BaZn2Sb2 in P-3m1, No. 164, (10-11) surface, slab thickness = 10.5 Å; r2SCAN+SOC; E_vac − E_CBM 3.22 eV
Sr4Sb2O in I4mm, No. 107, (100) surface, slab thickness = 9.9 Å; AM05; E_vac − E_CBM 1.29 eV
Cd5S2Se3 in R3m, (11-20) surface, 6.3 Å film; vdW-DF3-opt2; E_vac − E_CBM 4.47 eV
Cs4RuO4 in C2/m, (010) surface, 6.6 Å film; r²SCAN; E_vac − E_CBM 0.47 eV
In2Al2PAs3 in P3m1, No. 156, (11-20) surface, slab thickness = 4.1 Å; GGA-PBEsol; E_vac − E_CBM 3.71 eV
MgCu2SiS4 in I-42m, (100) surface, 10.8 Å film; HSE; E_vac − E_CBM 4.21 eV
Ag2SiAs2 in I-42d, No. 122, (110) surface, slab thickness = 9.6 Å; GGA-PBEsol; E_vac − E_CBM 4.06 eV
ordered Rb0.2K0.8F in C2/m, No. 12, (010) surface, slab thickness = 7.6 Å; r2SCAN+D4; E_vac − E_CBM 0.40 eV
cubic dimagnesium silicide, (311) surface, slab thickness = 22.9 Å; r²SCAN; E_vac − E_CBM 3.61 eV
MgPb3SnS5 in R3m, No. 160, (11-20) surface, slab thickness = 8.1 Å; BLYP (remark: doubtful: the cells may differ in a second way, such as a distortion that only some of them made, so their differences needn't come from the stated change); E_vac − E_CBM 2.76 eV
HfSe2, sheet; vdW-DF3-opt1; E_vac − E_CBM 5.09 eV
Ag2SnSe3 in Cmc21, (010) surface, 7.3 Å film; GGA-PBEsol; E_vac − E_CBM 4.68 eV
Ba2InO3Br in P4/nmm, No. 129, (100) surface, slab thickness = 4.2 Å; r²SCAN; E_vac − E_CBM 3.22 eV
MgSnSi2O6, neutral magnesium on the silicon site (Mg(Si)) in a sheet, supercell size: 30 atoms; r²SCAN (remark: doubtful); E_vac − E_CBM 4.31 eV
CsBeF3 in P212121, (001) surface, 12.9 Å film; r²SCAN; E_vac − E_CBM 0.31 eV
Ga3AlPAs3 in P3m1, No. 156, (11-20) surface, slab thickness = 4.0 Å; HISS+SOC; E_vac − E_CBM 3.50 eV
BaMgO2 in Pnma, No. 62, (001) surface, slab thickness = 6.0 Å; TM; E_vac − E_CBM 2.20 eV
ZrSnO4 in C2/c, No. 15, (001) surface, slab thickness = 3.8 Å; HISS; E_vac − E_CBM 3.23 eV
TiSn3S2Se6 in Cm, No. 8, isolated sheet, 2 monolayers; r2SCAN+rVV10+SOC (remark: doubtful); E_vac − E_CBM 5.90 eV
TlSe-type In0.5Ga0.5Te, (100) surface, slab thickness = 16.5 Å; r2SCAN+rVV10; E_vac − E_CBM 4.79 eV
Cr4SnS8 in F-43m, (001) surface, 10.0 Å film; HSE; E_vac − E_CBM 5.33 eV
K5H3F2 in C2/m, No. 12, (100) surface, slab thickness = 11.1 Å; GGA-PBEsol; E_vac − E_CBM 0.93 eV
ordered Cd0.5Zn0.5O in Pna2_1, No. 33, (100) surface, slab thickness = 11.8 Å; r²SCAN; E_vac − E_CBM 4.92 eV
Ba3MgGe2 in Ibam, No. 72, (010) surface, slab thickness = 15.3 Å; DFT-LDA; E_vac − E_CBM 1.04 eV
Ga3NP2 in Imm2, No. 44, (010) surface, slab thickness = 21.9 Å; mBEEF; E_vac − E_CBM 5.04 eV
AgCoCl3 in Cmc2_1, No. 36, isolated sheet, 2 monolayers; r2SCAN+rVV10 (remark: not the ground state); E_vac − E_CBM 5.21 eV
Rb3BAs2 in C2/c, No. 15, (110) surface, slab thickness = 19.5 Å; HSE; E_vac − E_CBM 1.29 eV
PbSbO2I in Cmcm, No. 63, (100) surface, slab thickness = 5.7 Å; HSE; E_vac − E_CBM 4.38 eV
AgBSe2, isolated sheet; DFT-LDA; E_vac − E_CBM 4.30 eV
AgGaP2Se6 in P-31c, sheet, 2 layers; DFT-LDA; E_vac − E_CBM 4.91 eV
RbLiPbCl6 in P312, No. 149, (11-20) surface, slab thickness = 9.9 Å; GGA-PBEsol; E_vac − E_CBM 6.18 eV
Fr2Se, (110) film, about 15 Å thick, with K for the outermost Fr; HSE; E_vac − E_CBM 2.11 eV